DFT results

formula & symmetry & method & result \\
\hline
BiYbSr$_2$Na$_3$As$_2$ & Amm2, #38 & r²SCAN+rVV10 & average volume of sodium atoms by Bader partitioning 9.7 Å3; average volume of strontium atoms by Bader partitioning 22.1 Å3; average volume of ytterbium atoms by Bader partitioning 21.6 Å3; average volume of bismuth atoms by Bader partitioning 58.8 Å3; average volume of arsenic atoms by Bader partitioning 46.3 Å3 \\
LaPd7As2 & I4/mmm & DFT-r2SCAN & average volume of lanthanum atoms by Bader partitioning 18.2 Å3; average volume of palladium atoms by Bader partitioning 18.2 Å3; average volume of arsenic atoms by Bader partitioning 15.1 Å3 \\